With PET-OMAD-S+D3(BJ) (machine-learned potential), we obtain for S₄Se₆SiSn₄ in P3m1 (remark: without LO-TO splitting) a maximum zone-center phonon frequency (no LO-TO splitting) of 432 cm-1.
Calculations on Pd₃RhZn₄ in P4/mmm with DFT-HSE06 yield a calculated electronic band gap of 0.0 eV.
Calculations on Cu2CdGeSSe3 in Cm (at 3 GPa) with DFT-PBEsol yield a lowest optical phonon frequency at Γ (imaginary shown as negative) of 39.46 cm-1.
Calculations on GaSn₂Ti₆ in P6̄2m with DFT-PBEsol yield a ρ(300 K) of 57 μΩ·cm.
With r2SCAN+SOC, we obtain for SrAu2SiSSe3 in P1 an E_f of -0.8 eV atom⁻¹.
With RPA@r2SCAN, we obtain for ClF₂Na in R3̄m an E_f of -1.7 eV atom⁻¹.
With DFT-PBEsol, we obtain for Al₃As₂BN₂ in Cm a volume of 14 Å^3/atom.
With DFT-r2SCAN, we obtain for CrS₂ (chromium disulfide) in Pa3̄ a lowest optical phonon frequency at Γ (imaginary shown as negative) of 152.0 cm-1.